Calculated properties

Task: estimate the r²SCAN result for AgO8ScTe2 in No. 65 (at 300 K).
Answer: v_median of heat carriers along the axis of largest κ 2.8 km s⁻¹ and median phonon scattering time for heat-carrying modes in the direction of best heat conduction 3.3 ps

Task: estimate the r2SCAN+rVV10 result for FeS6Ta2 in No. 8 (at 600 K).
Answer: median heat-carrier speed in the least thermally conductive direction 1.5 km s⁻¹ and median lifetime of heat-carrying phonons along the direction of lowest thermal conductivity 54 ps

Task: estimate the r²SCAN result for discandium carbide in No. 164 (at 300 K).
Answer: v_median of heat carriers along the axis of largest κ 3.5 km s⁻¹ and median phonon scattering time for heat-carrying modes in the direction of best heat conduction 12 ps

Q: What does r²SCAN give for BaNi2S4 in No. 11 (at 300 K)?
A: The median heat-carrier speed in the least thermally conductive direction is 1.8 km s⁻¹ and the median lifetime of heat-carrying phonons along the direction of lowest thermal conductivity is 24 ps.

Q: What does r²SCAN give for Ba2O3Pb in No. 2 (at 300 K)?
A: The v_median of heat carriers along the axis of largest κ is 1.3 km s⁻¹ and the median phonon scattering time for heat-carrying modes in the direction of best heat conduction is 11 ps.

Q: What does r2SCAN+rVV10 give for GePtSe4 in No. 12 (at 600 K)?
A: The v_median of heat carriers along the axis of largest κ is 2.0 km s⁻¹ and the median phonon scattering time for heat-carrying modes in the direction of best heat conduction is 12 ps.

Q: What does r²SCAN give for AlCa3P3 in No. 62 (at 600 K)?
A: The median heat-carrier speed in the least thermally conductive direction is 1.9 km s⁻¹ and the median lifetime of heat-carrying phonons along the direction of lowest thermal conductivity is 3.3 ps.

Q: What does r2SCAN+rVV10 give for KOTl in No. 12 (at 300 K)?
A: The median heat-carrier speed in the least thermally conductive direction is 1.1 km s⁻¹ and the median lifetime of heat-carrying phonons along the direction of lowest thermal conductivity is 39 ps.